Simulation summary

Calculations on an O atom (bonded to 2 In and 1 Ga; to 2 In and 2 Ga without the defect; 2.48 Å from the defect) at an O vacancy with one H 3.7 Å away (charge -1; as H on metal; the missing O was bonded to 2 In and 1 Ga; the metals nearest to the vacant site are In at 2.0 Å, In at 2.0 Å, In at 3.4 Å, In at 3.4 Å and In at 3.5 Å) in amorphous indium-gallium oxide (3:1 In:Ga) with LAK on r2SCAN geometries (remark: such values missed their lab check; a learned potential made the glass; metals trap two of the electrons, and in HSE06 such forms are almost never as stable as charge +1) yield a quadrupole coupling C_Q of ¹⁷O of 4.14 MHz.
Calculations on gaseous GaMeCl (name: chloro(methyl)gallium) with binary-encounter-Bethe (BEB) theory on G0W0 levels//ωB97X-D3(BJ) (remark: not checked against measurements) yield an electron energy at the peak of the ionization cross section of 69 eV.
With detailed balance with unit sticking on optB88-vdW//rev-vdW-DF2, we obtain for AlI adsorbed on Al/Cu-terminated η2-CuAl(001) (axes b < c < a) (remark: the same calculation in rev-vdW-DF2 missed its lab check on binding energies) a log10 of the desorption rate constant in s⁻¹ (200 °C) of -5.7, a log10 of the desorption rate constant in s⁻¹ (300 °C) of -1.9 and a log10 of the desorption rate constant in s⁻¹ (400 °C) of 0.7.
Calculations on a CaTiO3-based perovskite alloy with 4 Na on the Ca sublattice and 4 Nb on the Ti sublattice per 8 formula units (one SQS supercell relaxed to zero stress, P1 symmetry) with r2SCAN+rVV10 (remark: not checked against measurements) yield a mean bond length of Nb of 1.974 Å, a shortest bond of Nb of 1.870 Å, an effective coordination number of Nb of 5.9, a largest displacement of Nb from its ideal site of 0.10 Å and a largest displacement of O from its ideal site of 0.56 Å.
With DD-PBE0 on HSE06 geometries, we obtain for Ti on the Ga site in ZB gallium arsenide (charge 0, spin 1/2, about D2d symmetry, nucleus: Ti with 4 As at 2.51 to 2.52 Å, part of the defect and with the most spin) a net spin on the atom (in its Voronoi cell) of 0.945 electrons.
With GGA-PBEsol, we obtain for Ru_3/Si(100)-(2×1) with each dimer capped by one OH and one H, all OH groups lying along one side of the row (most stable structure found, including reactions with the surface) (remark: the same calculation in r2SCAN+rVV10 missed its lab check; may include a change of the surface itself; an atom lies within the surface; the lowest form lies wholly beneath the top layer; it reacts with the surface, and a lower structure may well be missing) a binding energy per atom against isolated adatoms (positive if bound) of 0.51 eV and an energy per atom relative to the bulk metal of 0.42 eV.
With PBEsol (partly with r2SCAN force constants) + T-matrix and Boltzmann transport, we obtain for Co on the B site in c-boron nitride (RTA at 300 K, 1×10^20 uncharged defects per cm³, each with 2 unpaired electrons) (remark: the same calculation in r2SCAN missed its lab check; leaves out scattering by the defect's spin or reorientation; rough, as its electronic state depends on the k-points; the force constants are rough; sensitive to a small gap between the defect's levels) a phonon frequency (below which 50% of the heat is carried) of 10 THz and a phonon mean free path (below which 50% of the heat is carried) of 79 nm.
With r2SCAN+rVV10, we obtain for the reaction Mg* + 2 F* → Mg vacancy + MgF2(g) at a top Mg atom (originally bonded to 3 O and 3 F) on fluorinated MgO(111), with 13.1 F per nm² (lateral cell area of 1.22 nm²) (remark: not checked against measurements) a desorption energy of the etch product of 7.15 eV.
Calculations on a free-standing (010) film of 6 cation layers cut from monoclinic (P21/c) Hf0.5Zr0.5O2 (Hf and Zr in alternate planes, at +3% biaxial strain, bare) with HSE06 on r2SCAN+rVV10 geometries (remark: not checked against measurements; the k-mesh can miss a band edge) yield an electron affinity (from the bulk band edge, mean of both faces) of 3.45 eV.
With r²SCAN, we obtain for an O atom (bonded to 4 In; 2.99 Å from the defect) at an O vacancy holding one H (charge +1; as H on metal; the missing O was bonded to 3 In and 1 Zn; nearest metals In at 2.1 Å, In at 2.2 Å, Zn at 2.2 Å, In at 2.4 Å and Ga at 2.9 Å) in amorphous multicomponent oxide with In, Ga and Zn cations in a mole ratio of 3:1:1 (remark: not checked against measurements; a learned potential made the glass; without the cell's charged background, about 0.2 eV higher per unit of positive charge; with the core hole its sign may differ) an initial-state O 1s binding-energy shift (relative to its element's mean in the defect-free film) of 0.29 eV and an initial-state O 1s binding-energy shift (relative to the same atom without the defect) of 0.00 eV.
With r2SCAN+rVV10, we obtain for the etch reaction AlF3(s) + 2 iPrOH(g) → AlF(OiPr)2(g) + 2 HF(g) of bulk AlF3 [R-3c] an overall reaction energy per atom removed of 4.39 eV.
With optB88-vdW on rev-vdW-DF2 geometries, we obtain for an ordered monolayer of the carboxylic acid C13H10O2 (R-COOH → RCOO* + H*, R = biphenyl-4-yl, H* on a surface anion) on bare wurtzite ZnO(10-10) (2.39 molecules per nm², 2 per cell) (remark: not checked against measurements) a reaction energy per molecule (from the uncoated surface and the gas, negative if favourable) of -3.30 eV.
With r²SCAN, we obtain for an O atom (bonded to 3 In; to 4 In without the defect; 1.86 Å from the defect) at an O vacancy (charge +2; the missing O was bonded to 4 In; nearest metals In at 2.0 Å, In at 2.3 Å, In at 2.3 Å, In at 2.4 Å and Ga at 3.8 Å) in amorphous multicomponent oxide with In, Ga and Zn cations in a mole ratio of 2:3:1 (remark: not checked against measurements; a learned potential made the glass; includes a lasting rearrangement of the glass; without the cell's charged background, about 0.2 eV higher per unit of positive charge; with the core hole its sign may differ) an initial-state O 1s binding-energy shift (relative to its element's mean in the defect-free film) of -0.11 eV and an initial-state O 1s binding-energy shift (relative to the same atom without the defect) of 0.34 eV.
With rev-vdW-DF2, we obtain for the Si-terminated (021) surface of C49-TiSi2 containing one Nb-on-Ti point defect at a depth of 1.0 Å (a < c < b setting) (remark: the real surface would probably be partly covered by its own adatoms) a height of Nb above the clean surface's top atoms of -1.10 Å, a displacement of Nb from the lattice site of 0.06 Å, a distance from Nb to the nearest Si of 2.59 Å, a distance from Nb to the nearest Ti of 3.23 Å, a Bader charge of Nb of 0.85 e and a largest displacement of a host atom of 0.03 Å.
Calculations on an ordered monolayer of the carboxylic acid C7HF5O2 (R-COOH → RCOO* + ½ H2, R = pentafluorophenyl) on bare Au(111) (2.75 molecules per nm², 1 per cell) with rev-vdW-DF2 (remark: not checked against measurements; without the herringbone reconstruction) yield a reaction energy per molecule (from the uncoated surface and the gas, negative if favourable) of 0.01 eV, a reaction energy per area (from the uncoated surface and the gas, negative if favourable) of 0.0 eV/nm² and a work function of the uncoated surface of 5.48 eV.
Calculations on a surface Hf atom (bonded to 6 O, and to N of the adsorbate; 1.9 Å below the adsorbate-free surface's top heavy atom) beside intact adsorbed Hf(NEtMe)4 on hydroxylated monoclinic HfO2(-111) slab carrying 2.3 terminal OH groups, 2.3 bridging OH groups and 2.3 H2O molecules per square nanometer of surface (surface coverage 0.76 nm⁻²) with r2SCAN ΔSCF on r2SCAN+rVV10 geometries (remark: its lab check passed, but had no case like this; its calibration, in a metal, may not carry over; at best metastable, as a reacted form is lower; a bond of the surface opens; less sure for a transition metal in a compound) yield a core-level Hf 4f7/2 binding energy (from the vacuum level of the adsorbate-free surface, calibrated to one measured line) of 20.96 eV.
Calculations on the H interstitial complexed with O on the N site in wurtzite gallium nitride [P6_3mc] (overall spin moment 1 μB when the defect charge is +1, 0 μB when it is 0, metastable arrangement when it is +1) with HSE (remark: one charge is never the lowest (negative U); the pair isn't bound at some charges; such energies were too low in their lab check) yield a vertical emission energy if radiative (electron capture at charge +1) of 0.84 eV, a vertical photoionization energy (electron release from charge 0) of 2.99 eV, a vertical emission energy if radiative (hole capture at charge 0) of 0.23 eV and a vertical photoionization energy (hole release from charge +1) of 2.37 eV.
Calculations on SiH3CH3 adsorbed on Si-terminated CoSi2(111) precovered with 2.7 Me-amd per nm² (1.49 nm² cell, Me-amd: N,N'-dimethylacetamidinate) with optB88-vdW//rev-vdW-DF2 (remark: the same calculation in rev-vdW-DF2 missed its lab check on clean surfaces; the layer rearranges into a lower form than its reference; the layer has a lower arrangement that the search missed; the clean surface's cell may differ in width) yield a change in adsorption energy from the clean surface (positive if weaker) of -0.25 eV.
Calculations on W at a substitutional site in cubic diamond (carbon) (net magnetization 0 μB (q = -2), 1 μB (q = -3)) with HISS (remark: an unsure charge correction; this method missed its lab check) yield a transition level above valence band (-2/-3) of 5.57 eV and a transition level below conduction band (-2/-3) of 0.45 eV.
Calculations on the elementary step Si3H8* → SiH3SiH2SiH2* + H* on NbSi2(10-12) (Si termination) with CH3 pre-adsorbed at 7.8 per nm² (simulation cell of 1.53 nm² in the surface plane) with harmonic transition-state theory on rev-vdW-DF2 (remark: this method missed its lab check on clean surfaces' barriers; the surface itself rearranges; an adsorbed state may be short-lived; may include a further rebuilding of the surface; getting through the layer probably has a higher barrier) yield a log10 of the backward rate constant in s⁻¹ (300 °C, per site at unit coverages) of 11.1.
With harmonic transition-state theory on r2SCAN+rVV10//rev-vdW-DF2, we obtain for the reaction IrCl(CO)3* → Ir(CO)3* + Cl* on Si-terminated IrSi(011) (axes b < a < c) precovered with 19.1 Ir per nm² (1.57 nm² cell) (remark: the same calculation in rev-vdW-DF2 missed its lab check on clean surfaces' barriers; an adsorbed state may be short-lived; it may split as it lands; may be too fast, as any rise to the separated fragments isn't counted) a log10 of the forward rate constant in s⁻¹ (200 °C) of 12.3, a log10 of the forward rate constant in s⁻¹ (300 °C) of 12.2 and a log10 of the forward rate constant in s⁻¹ (400 °C) of 12.1.
Calculations on gaseous La(NH2)(OiPr)2 (name: amidodiisopropoxolanthanum) with G0W0@ωB97X-D3(BJ)//ωB97X-D3(BJ) (remark: not checked against measurements) yield a binding energy of occupied level 13 (counted from the highest, with levels of like energy grouped) of 18.4 eV, a binding energy of occupied level 14 (counted from the highest, with levels of like energy grouped) of 18.6 eV, a binding energy of occupied level 15 (counted from the highest, with levels of like energy grouped) of 22.1 eV, a binding energy of occupied level 16 (counted from the highest, with levels of like energy grouped) of 23.2 eV, a binding energy of occupied level 17 (counted from the highest, with levels of like energy grouped) of 23.4 eV and a binding energy of occupied level 18 (counted from the highest, with levels of like energy grouped) of 23.9 eV.
Calculations on polar orthorhombic (Pca21) Hf0.5Zr0.5O2 with Mg on 6.25% of the cation sites and compensating vacancies on 3.12% of the O sites (in-plane cell vectors of the polar phase's (111) plane scaled by +2% biaxial strain, own orientation of lowest energy, one special quasi-random Hf15Zr15Mg2O62 cell) with r²SCAN (remark: not checked against measurements) yield an energy relative to the polar Pca21 film of 0.5 meV per formula unit.
Calculations on a C atom (in C8H13Pt; bonded to 3 C) of reacted Pt(MeCp)Me3 (split into C8H13Pt (on Ge and Si) and CH3 (on Si)) on bare Si0.5Ge0.5(100), with buckled dimers (p(2×2)) (coverage 0.82 per nm²) with HSE06 ΔSCF on r2SCAN+rVV10 geometries (remark: its lab check passed, but had no case like this; one random arrangement of the alloy; other products may be lower; less sure, as electrons probably drifted into a level that the hole pulls down) yield a core-level C 1s binding energy (from the vacuum level of the adsorbate-free surface, calibrated to one measured line) of 289.80 eV.
With optB86b-vdW on r2SCAN geometries, we obtain for dissolved Co in trigonal Ni2Al3 [P-3m1] (element-rich limits at μi = μi(pure element) or where a vacancy formation energy reaches zero, other compounds neglected) (remark: the same calculation in r2SCAN missed its lab check; this route is in doubt) an equilibrium activation energy of diffusion by Al vacancies, from its most stable site (Ni-rich) of 3.34 eV and an equilibrium activation energy of diffusion by Al vacancies, from its most stable site (Al-rich) of 6.94 eV.
Calculations on a Zn atom (bonded to 4 O; 2.72 Å from the defect) at an O vacancy (charge 0; the missing O was bonded to 1 Ga and 3 Zn; nearest metals Zn at 1.4 Å, Ga at 1.7 Å, Zn at 2.5 Å, Zn at 2.7 Å and Zn at 2.8 Å) in amorphous gallium-zinc oxide (1:2 Ga:Zn) with HSE06 on r2SCAN geometries (remark: such values missed their lab check; a learned potential made the glass) yield a quadrupole coupling C_Q of ⁶⁷Zn of 26.8 MHz.
Calculations on a CaTiO3–CaZrO3 perovskite superlattice with (111) orientation (periodic 1/1 stack of cation planes, vanishing stress tensor, sp. gr. P21/c) with GGA-PBEsol (remark: not checked against measurements) yield a lowest zone-center optical phonon (40-atom cell, no LO-TO splitting) of 87 cm-1 and a highest zone-center optical phonon (40-atom cell, no LO-TO splitting) of 777 cm-1.
Calculations on the band of the antisymmetric N-C stretch of CH3 bonded to N (mixed with the rock of CH3 bonded to N; 3 modes per cell) at the reacting site after the step Zr-O-H* + Hf(NMe2)4 → Zr-O-Hf(NMe2)3* + HNMe2 (earlier: ZrCl4 binds at O-H and loses Cl as HCl, then H2O replaces the grafted group's Cl with OH, releasing HCl (three times)) on OH-terminated α-cristobalite SiO2(101) with 4.9 single Si-OH groups per nm² (lateral cell size 1.6 nm²) with rev-vdW-DF2 (remark: not checked against measurements; the product may have lower forms) yield an infrared intensity (per cell, field normal to the surface) of 21 km/mol.
With harmonic transition-state theory on RPBE//rev-vdW-DF2, we obtain for Hf(NH3)Br* → Hf(NH3)* + Br* on Hf/N-terminated HfN(100) a log10 of the forward rate constant in s⁻¹ (200 °C) of 6.7, a log10 of the forward rate constant in s⁻¹ (300 °C) of 7.6 and a log10 of the forward rate constant in s⁻¹ (400 °C) of 8.3.
Calculations on an O atom (bonded to 3 Ga at 1.86 to 1.88 Å) in glassy Ga2O3 (quenched sample no. 6, free of defects) with LAK on r2SCAN geometries (remark: such values missed their lab check; a learned potential made the glass) yield a quadrupole coupling C_Q of ¹⁷O of 6.41 MHz.
With GGA-PBEsol, we obtain for the band of the rock of SiH2 bonded to C and Si (mixed with the motion of the slab's own bonds; one mode per cell) at the reacting site after the step SiH3CH3(g) → SiH2CH3* + H* (at the two atoms of one dimer (bare Si and bare Si)) on clean Si0.25Ge0.75(001)(2×1) (lateral cell size 2.5 nm²) (remark: not checked against measurements; the product may have lower forms; rough, from few k-points) an infrared intensity (per cell, summed over both in-plane directions) of 5.4 km/mol.
With r2SCAN with a full core hole, we obtain for an O atom (neighbours Zn at 1.88 Å (which has 3 O), Ga at 1.94 Å (4 O), Zn at 2.04 Å (4 O), Zn at 2.22 Å (4 O); 2.75 Å from the defect) at an O vacancy (charge +2; the missing O was bonded to 4 Zn; nearest metals Zn at 2.1 Å, Zn at 2.6 Å, Zn at 2.8 Å, Zn at 2.9 Å and Ga at 3.5 Å) in amorphous multicomponent oxide with In, Ga and Zn cations in a mole ratio of 1:3:6 (spectrum broadened by 1 eV, photon energies calibrated using the experimental ZnO peak) (remark: such values missed their lab check; a learned potential made the glass) an onset of the O K-edge absorption (where the cross-section reaches 0.25 Mb) of 532.22 eV, a centroid of the O K-edge absorption (over 528 to 548 eV) of 538.45 eV, a peak energy of the O K-edge absorption (1st of 3 peaks) of 534.6 eV, a peak energy of the O K-edge absorption (2nd of 3 peaks) of 538.0 eV and a peak energy of the O K-edge absorption (3rd of 3 peaks) of 544.2 eV.